reaction Mn(SiH3)(CO)5⁺(g) → Mn(CO)5(g) + SiH3⁺(g) by ωB97M-V//ωB97X-D3(BJ) (remark: not checked against measurements; the double hybrid and the other functionals disagree) → D(0 K) 2.32 eV
gas-phase dissociation Te(NH2)(NHtBu)⁻ → Te(NHtBu)⁻ + NH2 by ωB97M-V//ωB97X-D3(BJ) (remark: not checked against measurements) → D(0 K) 0.90 eV